Simulation summary

| formula | case | method | remark | result |
|---|---|---|---|---|
| bare RuO2(110) | etch step CHF3(g) → CHF2 (on 1 O and 1 Ru) + F (on 1 Ru) (CHF3 breaking its C-F bond), 1.18 nm² cell | r²SCAN+rVV10 | r2SCAN+rVV10's magnetism here may be an artefact | F-C separation at the saddle point (bond broken in the reaction) 2.25 angstrom; lower bound on the imaginary frequency of the transition state 311 cm-1 |
| clean (0001)-oriented β-Si3N4 surface | etch step CHF3(g) → CHF (on 1 N) + 2 F (each on 1 Si), with the surface's Si-N parted, and Si-N and Si-N formed (CHF3 breaking its C-F bond), A_cell = 1.50 nm² | r²SCAN+rVV10 | the surface is metastable, as it has a lower form | scissile F–C bond length in the transition structure 2.41 angstrom |
| bare (1-102) surface of α-Al2O3 | etch step CH2F2(g) → CH2F (on 1 Al and 1 O) + F (on 1 Al) (CH2F2 breaking its C-F bond), A_cell = 1.22 nm² | r²SCAN+rVV10 | - | scissile F–C bond length in the transition structure 2.04 angstrom; lower bound on the imaginary frequency of the transition state 257 cm-1 |